First-principles data

La2BaSe4 (Fd-3m) by PET-MAD-S 1.6 (machine-learned potential) (remark: without LO-TO splitting) => top optical phonon 171 cm-1
Pt2TaSSe5 (P3m1), (0001) in-plane biaxial strain of -1.6% by HSE06+D3(BJ) => computed band gap 0.0 eV
Mg2CsCl5 (C2) by HSE06 => elastic Debye temperature 115.4 K
AlCdCuS3 (Cm), (001) in-plane biaxial strain of -2% by r2SCAN => volume 20 Å³/atom
Cu2P (Fm-3m) by r2SCAN => volume 13 Å³/atom
RhZrAs (F-43m) by HSE06 => computed band gap 1.7 eV
SnPd5 (R32) by PBEsol => elastic constant C33 291.8 GPa, elastic constant C44 40.51 GPa, Poisson's ratio (Hill average) 0.374, longitudinal speed of sound in a polycrystal 4.673 km/s, transverse speed of sound in a polycrystal 2.098 km/s, elastic Debye temperature 283.8 K
Zn4Ca4Si3Ge (Imm2) by PBEsol => longitudinal speed of sound in a polycrystal 5.500 km/s, transverse speed of sound in a polycrystal 3.396 km/s, elastic Debye temperature 407.4 K